Simulation summary

When Al6Si5 (R-3c) (+2% uniaxial strain along [0001], other dimensions held) is calculated with DFT-PBEsol, the calculated direct gap E$_{g}$,dir is 0.703 eV.